Computed values

crystal  symmetry  method  S-wave velocity of the polycrystalline material [km/s]  elastic-constant Debye temperature TD [K]
YLuGe2O7  C2  PBEsol  2.886  402.7
tetragonal Co3Sc2Ta  P4/mmm, no. 123  r2SCAN  3.076  410.7